Calculated properties

formula; symmetry; theory; result
rhombohedral Sr2Cu2Zn15; R-3m, no. 166; DFT (r2SCAN); "Cu 3d PDOS per atom integrated over occupied states 9.8; EF-referenced center of mass of the occupied Cu 3d partial DOS -2.98 eV; Zn 3d PDOS per atom integrated over occupied states 10; EF-referenced center of mass of the occupied Zn 3d partial DOS -7.65 eV"
C12H12Br2CuN2; C2/c; r2SCAN+rVV10; "C 2p PDOS per atom integrated over occupied states 2.7; occupied C 2p band centre relative to the VBM -5.48 eV; Br 4p PDOS per atom integrated over occupied states 5.6; occupied Br 4p band centre relative to the VBM -1.47 eV"
orthorhombic Ca3SiAs4; Pnma, no. 62; DFT (r2SCAN); "Si 3p PDOS per atom integrated over occupied states 2.6; As 4s PDOS per atom integrated over occupied states 1.7; occupied As 4s band centre relative to the VBM -10.31 eV; As 4p PDOS per atom integrated over occupied states 4.2; occupied As 4p band centre relative to the VBM -2.28 eV"
orthorhombic Cs2CuBr4; Pnma, no. 62; r2SCAN+U+rVV10; "Cs 5p PDOS per atom integrated over occupied states 6.0; occupied Cs 5p band centre relative to the VBM -6.80 eV; Cu 3d PDOS per atom integrated over occupied states 9.4; occupied Cu 3d band centre relative to the VBM -3.36 eV; Br 4p PDOS per atom integrated over occupied states 5.6; occupied Br 4p band centre relative to the VBM -1.33 eV"